Computed values

Compound	Space group	System	Theory	Remark	Result
MoSi2	I4/mmm	interstitial Mo, in an open site, not as a dumbbell, lowest such form found	r2SCAN meta-GGA	-	defect relaxation volume (300-site supercell) 27.8 Å³; Bader charge on the interstitial Mo atom -0.80 e
4H-SiC	P6$_3$mc	$\mathrm{B_{C}}$–$\mathrm{Al_{Si}}$ pair, most stable configuration of each charge state	r2SCAN meta-GGA	not checked against measurements	charge-state +4 relaxation volume, Fermi level pinned to the valence band edge 1.0 Å³; relaxation volume for q = +4, E$_F$ at the CBM 2.4 Å³; slope of defect formation energy vs. (001) biaxial tensile strain, charge state +4, Fermi level at VBM -162 meV/%; rate of change of formation energy with axial tensile strain, stress applied along [100] only, charge +4, electron chemical potential at the valence band maximum -65 meV/%
Ga1 P1	-	$\mathrm{Ge_{i}}$ defect, minimum-energy geometry along the jump path	HSE06 hybrid DFT	a rival form or path lies close; not checked against measurements	defect relaxation volume for q = 0 26.2 Å³
C-type Sc$_2$O$_3$	-	$\mathrm{V_{O}}$–$\mathrm{F_{O}}$ pair, minimum-energy geometry along the jump path	r2SCAN meta-GGA	a rival form or path lies close; not checked against measurements	charge-state +1 relaxation volume, Fermi level pinned to the valence band edge 0.8 Å³; relaxation volume for q = +1, E$_F$ at the CBM 2.2 Å³
In1 P1	-	$\mathrm{Pt_{In}}$ defect, most stable configuration of each charge state	DD-r2SCAN	the spin is unsure	defect relaxation volume for q = 0 -13.2 Å³; slope of the defect formation energy versus biaxial strain in the (001) plane (tensile positive) for charge state 0 53 meV/%; slope of defect formation energy vs. axial tensile strain, uniaxial stress in the [110] direction, q = 0 26 meV/%
rutile SnO2	P42/mnm	Pd on Sn's site, in its lowest form at each charge	HSE06 hybrid DFT	not checked against measurements	charge-state -1 relaxation volume, Fermi level pinned to the valence band edge 0.0 Å³; relaxation volume for q = -1, E$_F$ at the CBM -8.8 Å³
alpha-quartz SiO$_2$	-	$\mathrm{Zr_{Si}}$–$\mathrm{B_{Si}}$ pair, most stable configuration of each charge state	HSE06 hybrid DFT	not checked against measurements	charge-state -1 relaxation volume, Fermi level pinned to the valence band edge 9.1 Å³; relaxation volume for q = -1, E$_F$ at the CBM -7.7 Å³; slope of defect formation energy vs. (001) biaxial tensile strain, charge state -1, Fermi level at VBM -45 meV/%; strain sensitivity of the defect formation energy under [100] uniaxial tensile stress, signed minimum over orientations (q = -1, Fermi level at VBM) -62 meV/%; upper limit over orientations of the formation energy vs. tensile strain slope, uniaxial stress along [100], charge -1, Fermi energy at the valence band edge 38 meV/%
diamond cubic Si	Fd-3m	In on Si's site next to interstitial Ni, in its lowest form at each charge	r2SCAN meta-GGA	-	charge-state +1 relaxation volume, Fermi level pinned to the valence band edge 17.2 Å³; relaxation volume for q = +1, E$_F$ at the CBM 14.4 Å³; lowest (most negative or least positive) strain derivative of the formation energy among defect orientations, (001) biaxial tension, charge state +1, Fermi level at the valence band maximum -172 meV/%; largest (most positive) strain derivative of the formation energy among defect orientations, (001) biaxial tension, charge state +1, Fermi level at the valence band maximum -50 meV/%; strain sensitivity of the defect formation energy under [110] uniaxial tensile stress, signed minimum over orientations (q = +1, Fermi level at VBM) -112 meV/%; upper limit over orientations of the formation energy vs. tensile strain slope, uniaxial stress along [110], charge +1, Fermi energy at the valence band edge 65 meV/%
W	Pm$\bar{3}$n	$\mathrm{C_{i}}$ defect, most favorable position, C 5-fold coordinated by W	r2SCAN meta-GGA	rough, from a coarse k-mesh	Ω$_{rel}$ 7.3 Å³
Hf1 O4 Zr1	Pc	$\mathrm{V_{O}}$–$\mathrm{Y_{Zr}}$ pair, alloy with ordered site occupancies, energetically preferred defect structure taken separately for each charge	HSE06 hybrid DFT	not checked against measurements	charge-state +2 relaxation volume, Fermi level pinned to the valence band edge 5.6 Å³; relaxation volume for q = +2, E$_F$ at the CBM 9.1 Å³
α-Al2O3	R-3c	interstitial Pt, in the lowest form on its migration path	r2SCAN meta-GGA	depends on the cell's size; a rival form or path lies close; not checked against measurements	defect relaxation volume for q = 0 25.3 Å³
sinoite (Si$_2$N$_2$O)	-	$\mathrm{H_{i}}$–$\mathrm{C_{N}}$ pair, most stable configuration of each charge state	DD-r2SCAN	not checked against measurements	defect relaxation volume for q = 0 2.5 Å³; slope of the defect formation energy versus biaxial strain in the (001) plane (tensile positive) for charge state 0 -16 meV/%; slope of defect formation energy vs. axial tensile strain, uniaxial stress in the [100] direction, q = 0 -2 meV/%